Computed values

Task: estimate the HSE06 result for a neutral B-site vacancy (next to 4 N) in AsB3N2 (I-4m2) (30-atom cell, from the pure elements) (remark: doubtful: it includes the strain energy of another functional's geometry).
Answer: formation energy 0.41 eV

Task: estimate the PBEsol result for BiLa2Rh2 (P4/mbm) (remark: without LO-TO splitting).
Answer: highest zone-center phonon frequency 145 cm-1

Task: estimate the HSEsol+SOC result for the (100) surface of Cd2MgS3 (Cmc21) (18.4 Å film) (remark: doubtful: it includes the strain energy of another functional's geometry).
Answer: surface energy 0.44 J/m2

Q: What does r²SCAN give for a neutral In interstitial in AgIn3Pt2Y3 (P31m) (27-atom cell, from the pure elements)?
A: The formation energy is 2.59 eV.

Q: What does HSE06 give for Mg-site Zn in γ-magnesium orthosilicate (1 in 16)?
A: The calculated widest gap near the Fermi level is 6.532 eV and the calculated gap between filled and empty levels is 6.532 eV.
As measured, undoped Mg2SiO4 (forsterite, Pnma) has a band gap of 8.7 eV (300 K, normal-incidence specular reflectance).

Task: estimate the LDA result for the (001) surface of C4OTi5 (Immm) (15.2 Å film).
Answer: work function 3.82 eV

Q: What does SevenNet-0 (machine-learned potential) give for Ni-site Pd in Al3Cu2Ir2Ni (Cmm2) (1 in 4)?
A: The substitution energy is -0.53 eV.

Q: What does PBEsol+DMFT give for Cd substituting for Ag (site 1 of 3) in Ti2Co5Ag3 (P3m1) (11.1% Cd)?
A: The largest lasting moment of a d shell in the paramagnet is 1.351 μB and the largest instantaneous moment of a d shell is 1.766 μB.

Q: What does r2SCAN-L give for MoPd7Rh (Fmm2)?
A: The density of states within about 0.4 eV of the Fermi level is 0.995 states/eV per atom.

Q: What does PBEsol give for the (100) surface of Mo3V3W2 (Immm) (7.7 Å film)?
A: The calculated band gap is 0.00 eV.

Task: estimate the BLYP result for Si-site Ga in GeN2OSi (Cc) (25% Ga).
Answer: net spin moment of the cell 1 μB and largest spin moment on one atom 0.281 μB

Q: What does r2SCAN+D3(BJ)-ATM give for TiNbMo4Ru2 (R-3m)?
A: The calculated band gap is 0.00 eV.

Q: What does PET-OMAD-S (machine-learned potential) give for Ga-site Sn (5-fold site) in Al4Ga3La2Zn (P-4m2) (1 in 12)?
A: The substitution energy is 0.50 eV.

Task: estimate the LDA result for CmPt2 (Fd-3m).
Answer: density of states within about 0.4 eV of the Fermi level 0.637 states/eV per atom, spin polarisation near the Fermi level -19.84 % and largest spin moment on one atom 6.635 μB

Q: What does HSE06 give for Mg-site W in orthorhombic magnesium germanium nitride (1 in 8)?
A: The lattice constant a is 5.490 Å, the lattice constant b is 6.692 Å, the lattice constant c is 5.131 Å, the mean distance from the doped site to its 4 nearest neighbours is 2.157 Å and the change in volume per atom is 0.721 %.

Task: estimate the r2SCAN+rVV10 result for I6Mg2Mn (P-31m) (remark: doubtful).
Answer: hole mass (harmonic mean over directions) 1.111 m_e